Simulation summary

formula	space group	functional	interband ε2 (3 eV)	interband ε2 (5 eV)
La4Sn2N	I4/mmm	r²SCAN	9.6	8.2
BaZn2AlSi	I4mm	r²SCAN	20	5.5